Computed values

crystal  space group  system  functional  heat of solution of P [eV]  heat of solution of P at saturation [eV]  change of volume by one atom of P [Å³]
Hf3 N4 Sc2  P-3m1  isolated P solute atom  r2SCAN  -0.93  2.21  11.9